Simulation summary

rev-vdW-DF2//r2SCAN+rVV10 run on initially bare TiN(100), after adsorbing 8.4 O per nm², reaction O(g) → O(surface), 0.71 nm² cell (remark: not checked against measurements; a rebuilt layer, which a real surface needn't reach; the slab may be too thin) finished: ΔE_r averaged over coverage from 0 to this value = -6.22 eV
rev-vdW-DF2//r2SCAN+rVV10 run on hydroxylated wurtzite ZnO(0001) with 5.6 nm⁻² bridging OH, dosed to an adsorbed HCl coverage of 5.5 nm⁻², reaction HCl(g) → HCl(surface, split or whole), surface unit cell of 1.08 nm² (remark: not checked against measurements; a rebuilt layer, which a real surface needn't reach; the polar slab has an unscreened field) finished: ΔE_r averaged over coverage from 0 to this value = -1.85 eV, mean reaction energy between 3.7 nm⁻² and this coverage = -1.49 eV
r2SCAN+rVV10 run on Al(100) + 3.1 O/nm² (adsorbed on the bare surface), reaction H2O(g) → O(surface) + H2(g), surface unit cell of 1.27 nm² (remark: this method missed its lab check; a rebuilt layer, which a real surface needn't reach) finished: ΔE_r averaged over coverage from 0 to this value = -2.18 eV
r2SCAN+rVV10 run on Ir(111) + 11.8 Br/nm² (adsorbed on the bare surface), reaction HBr(g) → Br(surface) + 1/2 H2(g), surface unit cell of 0.76 nm² (remark: this method missed its lab check; a rebuilt layer, which a real surface needn't reach) finished: ΔE_r averaged over coverage from 0 to this value = -0.77 eV
rev-vdW-DF2//r2SCAN+rVV10 run on hydroxylated m-ZrO2(-111) [4.5 bridging OH nm⁻², 1.5 OH nm⁻² → Cl], reaction OH(surface) + 1/2 Cl2(g) → Cl(surface) + 1/2 O2(g) + 1/2 H2(g), surface unit cell of 1.33 nm² (remark: not checked against measurements) finished: ΔE_r averaged over coverage from 0 to this value = 1.00 eV
r2SCAN+rVV10 run on (2×1)-reconstructed Si(100) carrying one H on every dimer atom and 0.8 adsorbed HCl/nm², reaction HCl(g) → HCl(surface, split or whole), surface unit cell of 1.18 nm² (remark: this method missed its lab check on metals; a rebuilt layer, which a real surface needn't reach) finished: ΔE_r averaged over coverage from 0 to this value = -1.05 eV
RPBE//r2SCAN+rVV10 run on rearranged form of hydroxylated hexagonal La2O3(0001), with OH, after replacing 2.5 OH per nm² by F, reaction OH(surface) + HF(g) → F(surface) + H2O(g), 1.20 nm² cell (remark: not checked against measurements) finished: ΔE_r averaged over coverage from 0 to this value = -0.94 eV, mean reaction energy between 0.8 nm⁻² and this coverage = -0.92 eV
r2SCAN+rVV10 run on Cu(110) + 1.4 S/nm² (adsorbed on the bare surface), reaction S(g) → S(surface), surface unit cell of 0.72 nm² (remark: this method missed its lab check) finished: ΔE_r averaged over coverage from 0 to this value = -5.20 eV
rev-vdW-DF2//r2SCAN+rVV10 run on rearranged form of bare C54-TiSi2(001), after adsorbing 7.7 H per nm², reaction H(g) → H(surface), surface unit cell of 1.57 nm² (remark: not checked against measurements; a rebuilt layer, which a real surface needn't reach) finished: ΔE_r averaged over coverage from 0 to this value = -2.61 eV
r2SCAN+rVV10 run on Ru(0001) + 7.9 S/nm² (adsorbed on the bare surface), reaction H2S(g) → S(surface) + H2(g), surface unit cell of 0.76 nm² (remark: this method missed its lab check) finished: ΔE_r averaged over coverage from 0 to this value = -2.36 eV
HSE06//r2SCAN+rVV10 run on reorganized form of the bare monoclinic HfO2 (001) facet after removal of 0.9 O/nm² and addition of 2 Cl in place of each, reaction O(surface) + 2 HCl(g) → 2 Cl(surface) + H2O(g), surface unit cell of 1.05 nm² (remark: not checked against measurements) finished: ΔE_r averaged over coverage from 0 to this value = -2.59 eV
HSE06//r2SCAN+rVV10 run on rearranged configuration of the OH-covered amorphous Al2O3 surface after exchange of 1.8 OH groups per nm² for Br, reaction OH(surface) + HBr(g) → Br(surface) + H2O(g), surface unit cell of 1.11 nm² (remark: not checked against measurements; a rebuilt layer, which a real surface needn't reach; one patch of a glass that a learned potential made) finished: ΔE_r averaged over coverage from 0 to this value = -0.33 eV, mean reaction energy between 0.9 nm⁻² and this coverage = -0.30 eV